Al2Mg3N4 in C2/c by DFT (r2SCAN) → density 3.13 g/cm3, energy relative to competing phases 97 meV atom⁻¹, cohesive energy (E_coh) 4.64 eV/atom [measured: Al2Mg3N4 (hexagonal): density = 3.05 g/cm³]
SSiTh2 in R-3m by DFT (r2SCAN) → density 8.45 g/cm3, cohesive energy (E_coh) 6.29 eV/atom, D(EF) 0.621 per eV per atom
clinopyroxene CaGe2O6Zn by DFT (r2SCAN) → density 4.82 g/cm3, energy relative to competing phases 10 meV atom⁻¹, cohesive energy (E_coh) 4.99 eV/atom
Ruddlesden-Popper dibarium stannate by DFT (r2SCAN) → density 6.60 g/cm3, energy relative to competing phases -30 meV atom⁻¹, cohesive energy (E_coh) 5.28 eV/atom [measured: Ba2SnO4 (I4/mmm): density = 6.4 g/cm³ (nanostructure, experimental, nanocrystalline powder, hydrostatic in toluene)]
HfNbP in P-62m by DFT (r2SCAN) → density 10.02 g/cm3, energy relative to competing phases 133 meV atom⁻¹, cohesive energy (E_coh) 6.39 eV/atom, D(EF) 0.964 per eV per atom
AgHg5La in P4/mmm by DFT (r2SCAN) → density 11.57 g/cm3, energy relative to competing phases 20 meV atom⁻¹, D(EF) 0.72 per eV per atom
hexagonal Al4C4Si by DFT (r2SCAN) → density 3.03 g/cm3, energy relative to competing phases 51 meV atom⁻¹, cohesive energy (E_coh) 5.69 eV/atom [measured: density = 3.03 g/cm³ (hexagonal)]
F8NaSr2U in I4/mmm by r²SCAN+U → density 5.19 g/cm3, energy relative to competing phases 17 meV atom⁻¹